| crystal | symmetry | case | method | remark | substitution energy [eV] |
|---|---|---|---|---|---|
| W2FeLiO8 | C2/c, no. 15 | substitutional nickel on the iron site, 1 in every 4 substituted | DFT-r2SCAN | not the ground state; doubtful: two programs disagree under PBEsol | 2.12 |
| Cu3Sc3SiGe2 | P31m, no. 157 | substitutional gold on the copper site, 1 in every 9 substituted | r2SCAN+SOC | doubtful: it includes the strain energy of another functional's geometry | -0.30 |
| Ag2BaSiSTe3 | P1, no. 1 | substitutional phosphorus on the sulfur site, 1 in every 4 substituted | PBEsol+D3(BJ) | doubtful: it includes the strain energy of another functional's geometry | 1.82 |
| Ga2SiS | I-42d, no. 122 | substitutional zinc on the gallium site, 1 in every 20 substituted | DFT (LDA) | doubtful: it includes the strain energy of another functional's geometry | 0.76 |
| ordered Ge0.2Si0.8 | I41/amd, no. 141 | substitutional phosphorus on the germanium site, 1 in every 10 substituted | DFT-r2SCAN | - | 0.29 |
| Sn7Ge2Si5 | Imm2, no. 44 | substitutional gallium on the tin site (site 6 of 7), 1 in every 14 substituted | DFT (LDA) | doubtful: it includes the strain energy of another functional's geometry | -0.18 |
| Zr3HfCN3 | P4mm, no. 99 | substitutional tungsten on the zirconium site (next to 6 N), 1 in every 12 substituted | DFT-r2SCAN | - | 4.24 |
| Ga10AgLa2 | C2/m, no. 12 | substitutional indium on the gallium site (site 1 of 4), 1 in every 40 substituted | DFT-PBEsol | - | 0.37 |
| Hg7STe6 | I-4m2, no. 119 | substitutional copper on the mercury site (site 4 of 4), 1 in every 14 substituted | DFT-HSE06 | - | 0.54 |
| InPt2La2 | P4/mbm, no. 127 | substitutional gallium on the indium site, 1 in every 6 substituted | r2SCAN-L | doubtful: it includes the strain energy of another functional's geometry | 0.34 |
| ordered In0.25Ga0.75N | P3m1, no. 156 | substitutional tin on the gallium site (site 3 of 6), 1 in every 18 substituted | PET-OMAD-S (machine-learned potential) | - | 1.40 |
| Sn3AlCa4 | C2/c, no. 15 | substitutional zirconium on the calcium site, 1 in every 16 substituted | DFT-PBEsol | - | 1.25 |
| WP2 | Cmc21, no. 36 | substitutional strontium on the tungsten site, 1 in every 12 substituted | DFT-r2SCAN | - | 3.11 |
| Ir3Y2Si5 | C2/c, no. 15 | substitutional lead on the silicon site (site 1 of 3), 1 in every 20 substituted | DFT-PBEsol | doubtful: two programs disagree under PBEsol | 2.91 |
| GaPtHf | P-62c, no. 190 | substitutional scandium on the hafnium site, 1 in every 12 substituted | MACE-MPA-0 (machine-learned potential) | - | -0.34 |
| CaLa3Se4 | Cmmm | P substituting for Se (next to 2 Ca and 4 La), 1 in 16 | DFT (LDA) | doubtful: it includes the strain energy of another functional's geometry | 0.71 |
| Zn2Cd2S3Se | R3m, no. 160 | substitutional indium on the cadmium site (site 1 of 2), 1 in every 8 substituted | AM05 | doubtful: it includes the strain energy of another functional's geometry | 1.05 |
| InAl3PAs3 | P3m1 | N substituting for P (next to 3 Al and 1 In), 1 in 6 | r2SCAN+rVV10 | - | 0.92 |
| GaZnNO | Pca21, no. 29 | substitutional germanium on the gallium site, 1 in every 8 substituted | DFT-r2SCAN | doubtful | 1.73 |
| Zn7Ta | Fm-3m, no. 225 | substitutional mercury on the zinc site (next to 12 Zn), 1 in every 28 substituted | DFT (LDA) | doubtful: it includes the strain energy of another functional's geometry | 0.36 |
| InHgAsSe | R3m, no. 160 | substitutional cadmium on the indium site, 1 in every 7 substituted | DFT (LDA) | doubtful: it includes the strain energy of another functional's geometry | 0.86 |
| In3Cu2Ag7 | Pm, no. 6 | substitutional tin on the indium site (12-fold site), 1 in every 9 substituted | DFT-r2SCAN | - | 0.28 |
| Fe4Mn3 | R3, no. 146 | substitutional ruthenium on the iron site (site 2 of 2), 1 in every 20 substituted | DFT-PBEsol | doubtful: the cells may differ in a second way, such as a distortion that only some of them made, so their differences needn't come from the stated change | 0.42 |
| InScLa | P4/nmm, no. 129 | substitutional zinc on the indium site, 1 in every 8 substituted | DFT-HSE06 | - | 0.72 |